DFT results

With DFT (r2SCAN), we obtain for AgZn₁₅O₁₂S₄ in Cm a density of 5.36 g/cm³, an energy above competing phases of 129 meV/atom and a cohesive energy of 3.49 eV/atom.
Calculations on Mg6In2N in P4/mmm with DFT-PBEsol yield a bulk modulus of 55 GPa.
With DFT (r2SCAN), we obtain for hexagonal MnSb a shear modulus of 34 GPa and a Young's modulus of 84 GPa.
Calculations on TbNi₄B in P6/mmm with DFT (r2SCAN) yield a volume of 12.1 Å³/atom.
With rev-vdW-DF2, we obtain for TiS₅ in Cmcm a density of 2.86 g/cm³ and a states at Fermi level of 0.00 per eV per atom.
With r2SCAN+rVV10, we obtain for a (102̄) slab of double perovskite Ca₃TeO₆ (remark: about 1.8 eV more on a face of like energy) a semilocal electron affinity of 0.49 eV and a semilocal ionisation energy of 4.93 eV.
With DFT (r2SCAN), we obtain for Heᵢ in HfTi₂N₄ in Cmcm a change of the cell's net moment with one He atom added of 0.00 μB.
With DFT-PBEsol, we obtain for a (110) slab of LiMgCuAl in F4̄3m a surface energy of 1.08 J/m2.
With DFT (r2SCAN), we obtain for a (0001) slab of LaIr₃ in R3̄m a surface energy of 1.71 J/m2.
With r2SCAN+rVV10, we obtain for SbAsS3 in P21/c a shear modulus of 14 GPa and a Young's modulus of 35 GPa.
Calculations on a (100) slab of Mg₆Ni in Cmcm (no spin) with DFT (r2SCAN) yield a surface energy of 0.88 J/m2.
With DFT (r2SCAN), we obtain for a (100) slab of Sr₃Ni₂In₃ in C2/m (remark: on the first side of (100), next to In and Sr) an energy of H2O's fragments side by side in r2SCAN of -1.74 eV.
Calculations on TaCoB in Pmmn with DFT (r2SCAN) yield a net moment of 0.00 μB/atom.
With r2SCAN+rVV10, we obtain for Hg₃In₂Se₃S₃ in R3 an energy of formation of -0.43 eV/atom.
With r2SCAN+rVV10, we obtain for Sc₄As₃S in Cmmm an energy of formation of -1.77 eV/atom.
With DFT (r2SCAN), we obtain for Ca₃Au₄Ga₇ in Immm a net moment of 0.00 μB/atom.
Calculations on LaIrGeO in P4/nmm with DFT (r2SCAN) yield a density of 9.43 g/cm³, an energy above competing phases of -49 meV/atom, a cohesive energy of 6.44 eV/atom and a states at Fermi level of 0.18 per eV per atom.
Calculations on Au₂SnF₈ in P1̄ with hybrid DFT (HSE06) yield a computed least direct gap of 3.14 eV.
Calculations on chalcopyrite CuBSe₂ in I4̄2d with r2SCANh yield a computed least direct gap of 2.30 eV, a density of 5.72 g/cm³ and an energy above competing phases of 3 meV/atom.
With DFT (r2SCAN), we obtain for neutral V_Fe in Ta₃MnFe₈ in R3m a change of the net moment by a vacancy of -3.97 μB.
With DFT (r2SCAN), we obtain for a (101̄1) slab of SmFe₄Co in P6̄m2 a surface energy of 2.05 J/m2.
With DFT (r2SCAN), we obtain for a (010) slab of Pr₂Al₂Ge in Cmcm a surface energy of 0.68 J/m2.
Calculations on SiAs2Se4 in R-3m with rev-vdW-DF2 yield a density of 5.27 g/cm³ and an energy above competing phases of 138 meV/atom.
Calculations on Mn4FeGa in C2/m with r2SCAN+rVV10 yield an elongation of the equilibrium shape of 1.05, a flatness of the equilibrium shape of 1.01, a mean surface energy of the equilibrium shape of 2.083 J/m², a formation energy of a 5 nm particle of 0.091 eV per atom and a sphericity of the equilibrium shape of 0.95.